Calculated properties

At the PBE0-D3(BJ) level, the gas-phase reaction AlMe2(NiPr2) → AlHMe2 + iPrN=CMe2 (remark: not checked against measurements) shows a reaction enthalpy at 298 K of 160.0 kJ/mol and a reaction entropy at 298 K and 1 bar of 196 J/(mol K).

At the transition-state theory on r2SCAN+rVV10 level, a Cu self-adatom on Cu(100) with 25 at.% Ta in the outermost layer (remark: not checked against measurements; a lower route may have been missed; the adatom is partly embedded, or the surface buckles under it; the added element's arrangement is assumed; the prefactor is assumed, and may be tenfold off) shows a rate per path of exchange with a surface atom (25 °C) of 2.5e+08 s⁻¹, a rate per path of exchange with a surface atom (100 °C) of 1.8e+09 s⁻¹, a rate per path of exchange with a surface atom (250 °C) of 1.7e+10 s⁻¹ and a rate per path of exchange with a surface atom (400 °C) of 5.7e+10 s⁻¹.

At the HSE06+rVV10 on r2SCAN+rVV10 geometries level, Li adatom on freestanding O-doped divacancy graphene with 4 O atoms substituted at the vacancy edge (remark: the same calculation in r2SCAN+rVV10 missed its lab check) shows a binding energy (at its deepest site, against the free atom, positive if bound) of 2.79 eV and an energy relative to an adatom on the pristine sheet (at its deepest site) of -1.47 eV.

At the rev-vdW-DF2//r2SCAN+rVV10 level, the reaction Ru(tmm)(CO)3 → Ru(tmm)(CO)2* + CO* (Ru(tmm)(CO)3 = tricarbonyl(trimethylenemethane)ruthenium) at a full inhibitor layer of acetic acid (bound by AcOH → C2H3O2* + H*; 3.2 per nm²), less one molecule per cell, on clean C54-TiSi₂(001) surface (supercell area of 1.57 nm²) (remark: not checked against measurements; a spectator ligand has slipped on or left its metal; from a constrained structure, not a true saddle; its electronic state is in doubt; the slab has a lower form) shows an activation barrier (from the adsorbed state) of 0.63 eV.

According to LAK on r2SCAN geometries, InP (F-43m) with Se on 3.7% of the P sites (7.3×10²⁰ cm⁻³) (periodic array of neutral dopants, at the undoped r2SCAN+rVV10 lattice, no spin-orbit coupling) (remark: not checked against measurements; the Fermi level is uncertain; the sampled k-points may miss some valleys) has a Fermi level above the conduction band edge of 0.877 eV.

According to a collision-limit estimate on PBE0-D3(BJ), the gas-phase reaction FeI → Fe + I (remark: not checked against measurements; a ground state's spin is unsure) has a log10 of an upper bound on the high-pressure rate constant in s⁻¹ (200 °C) of -10.1, a log10 of an upper bound on the high-pressure rate constant in s⁻¹ (300 °C) of -5.8 and a log10 of an upper bound on the high-pressure rate constant in s⁻¹ (400 °C) of -2.8.

At the ωB97M-V//r2SCAN+rVV10 level, the reaction O-H* + Ru(C6H6)(chd) → O-Ru(chd)(C6H6·H)* (Ru(C6H6)(chd) = (benzene)(1,3-cyclohexadiene)ruthenium) on a-Al₂O₃ slab with 7.2 surface OH per nm² (supercell area of 1.11 nm²) (remark: r2SCAN+rVV10 missed its lab check on barriers; a lower path may exist; one patch of a glass that a learned potential made; the slab has a lower form) shows a transition-state energy (relative to the separated reactants) of 1.37 eV.

According to r2SCAN+rVV10//rev-vdW-DF2, the reaction Ru(dmbd)(CO)* → Ru(CO)* + dmbd* on Ru/Si-terminated CsCl-type RuSi(110) (dmbd: 2,3-dimethylbutadiene) (remark: this method puts whole depositions too far uphill) has a reaction energy (each species adsorbed separately) of 1.05 eV.

According to r2SCAN+rVV10, the reaction C4H12NOSi* + H2O → C4H13NOSi + OH* at a full inhibitor layer of bis(dimethylamino)dimethylsilane (bound by SiMe2(NMe2)2 + H* → SiC4H12N* + C2H7N; 3.1 per nm²) on a-Ta₂O₅ slab with 4.7 surface OH per nm² (supercell area of 1.27 nm²) (remark: this method missed its lab check on layers' densities and losses; a lower path may exist; one patch of a glass that a learned potential made; the products lie above the transition state; the slab has a lower form) has an activation barrier (from the adsorbed state) of 0.79 eV and a transition-state energy (relative to the separated reactants) of 0.03 eV.

According to RPBE + transition-state theory with r2SCAN vibrations, the Al adatom on RhAl(210) (CsCl prototype, Al-terminated) (most stable bulk-truncated termination) (remark: the same calculation in r2SCAN missed its lab check on pure metals' adatoms) has a log10 of the defect's own diffusion coefficient in cm²/s at 300 °C (across [001]) of -10.1, a log10 of the surface mass-transport diffusivity δD in cm³/s at 100 °C (across [001], stoichiometric crystal) of -38.6, a log10 of the surface mass-transport diffusivity δD in cm³/s at 300 °C (across [001], stoichiometric crystal) of -28.2 and a log10 of the surface mass-transport diffusivity δD in cm³/s at 400 °C (across [001], stoichiometric crystal) of -25.3.

At the CCSD(T)//ωB97X-D3(BJ) level, the gas-phase dissociative ionization e⁻ + MoCl2(OEt) → MoCl2⁺ + OEt + 2 e⁻ (remark: not checked against measurements; a structure keeps a stray imaginary mode) shows a thermochemical threshold energy at 0 K of 12.60 eV.

At the r2SCAN level, the recoil ejection of SiF from the surface of chlorine-terminated silicon (100)-(2×1) with singly capped dimer atoms and 6.8 × 10¹⁴ cm⁻² of fluorine in place of chlorine (entire SiF fragment knocked perpendicularly away from the surface, initially held by 3 Si–Si bonds with its Si atom 1.51 Å lower than the highest atom, lateral cell area 1.18 nm², 0 K) (remark: this method missed its lab check on differences between elements' cohesive energies) shows a frozen-atom removal energy (to take neutral SiF far away with every atom frozen) of 6.23 eV.

At the transition-state theory on r2SCAN+rVV10 level, the reaction SiMe3(NMe2) → C5H14NSi* + H* (by C-H scission; SiMe3(NMe2) = (dimethylamino)trimethylsilane) on bare TiC(100) (1.21 nm² cell, gas at 10 Pa) (remark: this method missed its lab check on sticking probabilities; with estimated vibrations) shows a log10 of the prefactor of the reaction from the adsorbed state in s⁻¹ (250 °C) of 10.8 and a log10 of the rate constant of the reaction from the adsorbed state in s⁻¹ (250 °C) of 1.0.

According to B3LYP-D4/C-PCM, the SiO₂ model cluster SiF₃-OSi(OSiH₃)₃ at the third transition state of its silicon–oxygen bond cleavage by HF in aqueous medium (3 further explicit waters, etchant at 1 mol/L, associative path; at this point: H transfer) has a Si-O distance (bond to the leaving group) of 1.814 Å and a magnitude of the imaginary frequency of 477 cm-1.

At the HSE06-D3(BJ)//r2SCAN+rVV10 level, the reaction PhSH → SPh* + H* (by S-H scission, opening one of the surface's Si-O bonds; PhSH = benzenethiol) on amorphous SiO2 with 4.1 OH per nm² (1.45 nm² cell) (remark: r2SCAN+rVV10 missed its lab check on barriers; one patch of a glass that a learned potential made; the slab has a lower form) shows an activation barrier (from the adsorbed state) of 1.57 eV and a transition-state energy (relative to the separated reactants) of 0.46 eV.

According to rev-vdW-DF2, the reaction CH2CH2I* → C2H4* + I* on Ir(111) (remark: not checked against measurements) has a reaction energy (each species adsorbed separately) of -1.45 eV.

At the PBEsol level, zinc blende AlN with Zn on 12.5% of the cation sites and Zr on 12.5% of the cation sites (stress-free, one quasi-random Al36Zn6Zr6N48 cell) (remark: not checked against measurements) shows a lattice constant a of 4.473 Å.

At the HSE06 ΔSCF on r2SCAN+rVV10 geometries level, a surface Si atom (bonded to 3 N, and to Cl of the adsorbate; 0.4 Å above the adsorbate-free surface's top heavy atom; Si-N 1.68 to 1.74 Å, Si-adsorbate Cl 2.21 Å) beside reacted HfCl4 (split into Cl2Hf (on N and Si) and 2 × Cl (on Si)) on clean β-Si₃N₄(101̄0) surface (adsorbed at an areal density of 0.76/nm²) (remark: its lab check passed, but had no case like this; other products may be lower) shows a core-level Si 2p3/2 binding energy (from the vacuum level of the adsorbate-free surface, calibrated to one measured line) of 108.70 eV and a core-level Si 2p3/2 binding-energy shift (relative to the substrate's own line) of 1.26 eV.

At the LAK level, Pd5Al3 (space group Pbam) (r2SCAN structure, axes c < a < b) shows a ballistic conductance per area (across the (111) plane) of 0.441 ×10¹⁵ S/m².

According to PBEsol, tetragonal (P42/nmc) ZrO2 with Y on 6.25% of the cation sites, compensating vacancies on 1.56% of the O sites and uncompensated vacancies on 1.56% of the O sites (stress-free, one quasi-random Zr30Y2O62 cell) (remark: not checked against measurements) has a shortest edge of the pseudocubic cell of 5.080 Å, a middle edge of the pseudocubic cell of 5.090 Å and a longest edge of the pseudocubic cell of 5.155 Å.

According to ωB97X-D3(BJ), gaseous TiCl2(NMe2)2⁺ (doublet, cation of: dichlorobis(dimethylamido)titanium) has a Hirshfeld charge on the Ti atom of 0.52 e, a Hirshfeld charge on each Cl atom of -0.09 e, a least positive Hirshfeld charge on one dimethylamido ligand of 0.25 e, a most positive Hirshfeld charge on one dimethylamido ligand of 0.40 e, a Hirshfeld spin population on the Ti atom of -0.21 and a Hirshfeld spin population on each Cl atom of 0.01.

According to ωB97M-V//r2SCAN+rVV10, the etch step *TiBr + HBr(g) → *TiBr-Br + H (on 1 O) (HBr splitting its H-Br bond; once the site has reacted with 1 HBr) on bare rutile TiO2(110) (1.15 nm² cell) (remark: not checked against measurements; a barrierless path may exist; a higher saddle may lie on the way; a lower path may exist; sensitive to the slab's thickness; the saddle covers only a later part of the step) has an activation barrier (from the adsorbed state) of 0.32 eV, a transition-state energy (relative to the separated reactants) of -0.04 eV and an overall barrier (largest rise from any state to a later one) of 0.32 eV.

According to RPBE//r2SCAN+rVV10, WOCl4 adsorbed on clean (100)-oriented TiN surface (supercell area of 1.16 nm²) (remark: not checked against measurements) has a molecular adsorption energy (negative if bound) of -2.58 eV.

According to r2SCAN+rVV10, the reaction Mo(CO)6 → Mo(CO)5* + CO* (dissociative adsorption) on adsorbate-free Co(0001) (surface supercell of 0.84 nm²) has a zero-point correction to the adsorption energy before reaction of -0.06 eV and a zero-point correction to the reaction energy (from the separated reactants to the product) of -0.08 eV.

According to ωB97M(2)//PBE0-D3(BJ), the gas-phase reaction HfI4 → HfI3 + I (remark: not checked against measurements) has a bond dissociation enthalpy at 298 K of 360.2 kJ/mol.

According to B2GP-PLYP-D3(BJ)//ωB97X-D3(BJ), the gas-phase dissociative electron attachment e⁻ + SnMe3(dmp) → SnMe2(dmp)⁻ (rearranged) + CH3 (dmp: 3-dimethylaminopropyl) (remark: not checked against measurements) has a thermochemical threshold energy at 0 K of 1.34 eV.

According to r2SCAN+rVV10, initially bare CoSi2(111), ending in a Si-Co-Si trilayer, after adsorbing 3.6 F per nm² (cell area 1.10 nm²) (remark: from a provisional projection) has a mean ICOHP of the intact back bonds to Co before the modification (surface Si bonded to 1 F of the added atoms) of -2.43 eV and a mean ICOHP of the intact back bonds to Co after the modification (surface Si bonded to 1 F of the added atoms) of -2.21 eV.

According to PBEsol, Sn migration by the interstitial mechanism in hexagonal La2O3 (space group P-3m1) (path: the lowest for long-range travel within one plane, charge +4) (remark: a rival form or path lies close; not checked against measurements) has a migration volume (positive if pressure raises the barrier) of 11.0 Å³, a slope of the migration barrier with tensile biaxial strain in the (001) plane of 36 meV/%, a slope of the migration barrier with tensile strain under uniaxial stress along [100] (minimum over orientations) of -26 meV/% and a slope of the migration barrier with tensile strain under uniaxial stress along [100] (maximum over orientations) of 26 meV/%.

According to ωB97M-V//ωB97X-D3(BJ), gaseous As(SiH3)3 (name: tris(silyl)arsine) has a As 4p share of the orbital emptied by vertical ionization of 64 %, a H 1s share of the orbital emptied by vertical ionization of 14 %, a As 4s share of the orbital emptied by vertical ionization of 10 %, a Si 3p share of the orbital emptied by vertical ionization of 9 % and a root-mean-square radius of the orbital emptied by vertical ionization of 1.9 Å.

At the r2SCAN+rVV10 level, tetragonal P42/nmc ZrO₂ with Ce substituting 6.25% of the cations (in-plane cell vectors of the polar phase's (001) plane scaled by -3% biaxial strain, own orientation of lowest energy, one special quasi-random Zr₃₀Ce₂O₆₄ cell) shows a mean Bader charge of Ce of 2.41 e, a mean Bader charge of Zr of 2.69 e and a mean Bader charge of O of -1.34 e.

At the r2SCAN + T-matrix and Boltzmann transport level, an arsenic atom occupying a germanium lattice site (As_{Ge}) in rutile GeO₂ (space group P4₂/mnm) (q = +1, defect density 1×10²⁰ cm⁻³, without phonon-carrier scattering, orientational average) (remark: this method missed its lab check on dopants that give free carriers; the change in the bonds probably reaches beyond the atoms calculated) shows a lattice thermal conductivity at 300 K (with only the defect's mass change) of 53.5 W/(m K).

At the ωB97M-V//ωB97X-D3(BJ) level, gaseous ZnMe2(PH3) (name: dimethyl(phosphine)zinc) shows a C 2p share of the orbital emptied by vertical ionization of 86 %, a C 2s share of the orbital emptied by vertical ionization of 6 %, a share of the orbital emptied by vertical ionization that lies outside the free atoms' occupied shells of 5 % and a root-mean-square radius of the orbital emptied by vertical ionization of 2.0 Å.